Calculated properties

Task: estimate the r2SCAN, from the Fermi surface result for CuBeTe2 [R3m].
Answer: average plasma frequency 3.63 eV

Q: What does r2SCAN, from the Fermi surface give for Y2Ir3Al9 [Cmcm]?
A: The average plasma frequency is 3.29 eV.

Task: estimate the r2SCAN, from the Fermi surface result for AcNi5 [P6/mmm].
Answer: average plasma frequency 3.92 eV

Q: What does r2SCAN, from the Fermi surface give for LuRh [Pm-3m]?
A: The average plasma frequency is 4.98 eV.

Q: What does r2SCAN, from the Fermi surface give for AcAl2 [Fd-3m]?
A: The average plasma frequency is 4.10 eV.

Q: What does r2SCAN, from the Fermi surface give for Heusler TiMnCo2 [Fm-3m]?
A: The average plasma frequency is 3.72 eV.

Task: estimate the r2SCAN, from the Fermi surface result for SrCu2Al2 [I4/mmm].
Answer: average plasma frequency 5.97 eV

Task: estimate the r2SCAN, from the Fermi surface result for HfRh [Pm-3m].
Answer: average plasma frequency 7.14 eV

Q: What does r2SCAN, from the Fermi surface give for ZrNi5 [P6_3mc]?
A: The average plasma frequency is 2.31 eV.

Task: estimate the r2SCAN, from the Fermi surface result for V5B6 [Cmmm].
Answer: average plasma frequency 4.11 eV

Task: estimate the r2SCAN, from the Fermi surface result for ReRh [Pbcm].
Answer: average plasma frequency 4.78 eV

Q: What does r2SCAN, from the Fermi surface give for Ru2Si [P-62m]?
A: The average plasma frequency is 2.36 eV.

Q: What does r2SCAN, from the Fermi surface give for Ta2OsAl3 [P63/mmc]?
A: The average plasma frequency is 3.49 eV.

Q: What does r2SCAN, from the Fermi surface give for Ta2Co2AlGe [P-4m2]?
A: The average plasma frequency is 2.77 eV.

Q: What does r2SCAN, from the Fermi surface give for Ru5ZnAl7 [P4/nmm]?
A: The average plasma frequency is 4.12 eV.

Q: What does r2SCAN, from the Fermi surface give for Mn2Al [I4/mmm]?
A: The average plasma frequency is 4.08 eV.

Task: estimate the r2SCAN, from the Fermi surface result for VMnCo2 [Fm-3m].
Answer: average plasma frequency 3.84 eV

Q: What does r2SCAN, from the Fermi surface give for WRh [Pnma]?
A: The average plasma frequency is 4.33 eV.

Task: estimate the r2SCAN, from the Fermi surface result for Ta2PtAl3 [P6_3/mmc].
Answer: average plasma frequency 3.05 eV

Q: What does r2SCAN, from the Fermi surface give for B2 rhodium aluminide?
A: The average plasma frequency is 5.06 eV.

Q: What does r2SCAN, from the Fermi surface give for ScPtAl [P6_3/mmc]?
A: The average plasma frequency is 5.14 eV.

Q: What does r2SCAN, from the Fermi surface give for HfNi5 [F-43m]?
A: The average plasma frequency is 2.84 eV.

Q: What does r2SCAN, from the Fermi surface give for LuHfCuAl3 [R3m]?
A: The average plasma frequency is 4.22 eV.

Task: estimate the r2SCAN, from the Fermi surface result for Mg3Mo2Al18 [Fd-3m].
Answer: average plasma frequency 1.85 eV